First-principles data

| formula | case | functional | remark | C_Q(⁷¹Ga) [MHz] |
|---|---|---|---|---|
| amorphous InGaZnO4 (cooled at 3 K/ps) | Ga atom (bonded to 4 O; 2.66 Å from the defect) at an O vacancy holding two H (charge 0; as two H on metals; the missing O was bonded to 2 In and 1 Zn; nearest metals In at 2.0 Å, In at 2.1 Å, Zn at 2.2 Å, Ga at 2.9 Å and Zn at 3.3 Å) | HSE06 on r²SCAN geometries | such values missed their lab check; a learned potential made the glass | 21.7 |